crystal, system, theory, D(E) averaged from about 0.2 eV below to about 0.2 eV above EF [states/eV per atom], strain energy [meV atom⁻¹], average in-plane stress (σxx + σyy)/2 (tensile > 0) [GPa], Fermi-surface average of vF [10⁵ m/s]
WC-type ZrS, -1% equibiaxial strain in (10-10), DFT (LDA), 0.140, 3.266, -3.029, 2.709